Crystal; Space group; System; Method; Work function [eV]
(310) Sc5Te4 surface; I4/m, No. 87; -; r2SCAN; 3.16
Ti2Ge3Si; Pmma; (113) surface; r2SCAN; 4.49